Computed values

SevenNet-0 (machine-learned potential) run on Hf2InC MAX phase (space group P63/mmc), +1.2% uniaxial strain along [1-100] finished: elastic strain energy = 1.128 meV/atom, stress along the uniaxial loading direction (positive for tension) = 1.681 GPa
EAM (force field) run on orthorhombic Mo3W4 (space group No. 42), -2% uniaxial strain parallel to [010] finished: elastic strain energy = 7.330 meV/atom, stress along the uniaxial loading direction (positive for tension) = -7.383 GPa
vdW-DF2 run on AuIn4 (space group Ccce), +2% biaxial strain in the (010) plane, other dimensions held (remark: doubtful) finished: elastic strain energy = 4.051 meV/atom
SevenNet-l3i5 (machine-learned potential) run on hcp Zn (space group P63/mmc), +2.25% biaxial strain in the (11-20) plane finished: elastic strain energy = 3.752 meV/atom, ⟨σ_∥⟩ (tension positive) = 1.708 GPa
PET-OMat-S (machine-learned potential) run on monoclinic Si2GeN4 (space group No. 11), under uniaxial strain of +2% in the [100] direction, other dimensions fixed finished: elastic strain energy = 4.594 meV/atom, stress along the uniaxial loading direction (positive for tension) = 6.546 GPa
PET-OMAD-S (machine-learned potential) run on delafossite copper tantalum nitride (space group No. 166), under biaxial strain of -0.8% in the (10-10) plane finished: elastic strain energy = 1.522 meV/atom, ⟨σ_∥⟩ (tension positive) = -2.322 GPa
DFT-PBE run on rhombohedral lithium antimonate (LiSbO3) (space group No. 148), under biaxial strain of -4.5% in the (11-20) plane, other dimensions fixed finished: elastic strain energy = 28.37 meV/atom, ⟨σ_∥⟩ (tension positive) = -9.114 GPa
PET-OMat-S (machine-learned potential) run on tetragonal NbTiSr2O6 (space group No. 123), under biaxial strain of -3% in the (001) plane finished: elastic strain energy = 29.15 meV/atom, ⟨σ_∥⟩ (tension positive) = -12.84 GPa
DFT-PBEsol run on orthorhombic NbTaP2 (space group No. 44), under biaxial strain of -1% in the (010) plane finished: elastic strain energy = 3.586 meV/atom, ⟨σ_∥⟩ (tension positive) = -3.474 GPa
SevenNet-0 (machine-learned potential) run on orthorhombic Nb2AsP (space group No. 44), under uniaxial strain of +2% in the [001] direction, other dimensions fixed finished: elastic strain energy = 3.750 meV/atom, stress along the uniaxial loading direction (positive for tension) = 3.375 GPa
GFN1-xTB (tight binding) run on GaAl3P2As2 (space group Pm), -1% biaxial strain in the (001) plane finished: elastic strain energy = 1.815 meV/atom, ⟨σ_∥⟩ (tension positive) = -1.351 GPa
SevenNet-0+D3(BJ) (machine-learned potential) run on Sn3SSe5 (space group P3m1), -2% biaxial strain in the (0001) plane finished: elastic strain energy = 6.483 meV/atom, ⟨σ_∥⟩ (tension positive) = -2.184 GPa
SevenNet-0 (machine-learned potential) run on orthorhombic GdBaSi4 (space group No. 71), under biaxial strain of +2% in the (010) plane, other dimensions fixed (remark: doubtful: it relaxed to a cell whose proportions differ from the given one's by over 8%) finished: elastic strain energy = 7.359 meV/atom, ⟨σ_∥⟩ (tension positive) = 2.490 GPa
MACE-MPA-0 (machine-learned potential) run on tetragonal NbTiN2 (space group No. 123), +0.8% uniaxial strain parallel to [001] finished: elastic strain energy = 1.047 meV/atom, stress along the uniaxial loading direction (positive for tension) = 3.999 GPa
DFT-PBEsol run on Li2TaNbO6 (space group R3), +1.6% uniaxial strain along [11-20] finished: elastic strain energy = 1.355 meV/atom, stress along the uniaxial loading direction (positive for tension) = 2.972 GPa
PET-OMAD-S (machine-learned potential) run on rhombohedral Zn2AsBr (space group No. 160), +2.25% uniaxial strain parallel to [11-20] finished: elastic strain energy = 2.560 meV/atom, stress along the uniaxial loading direction (positive for tension) = 1.405 GPa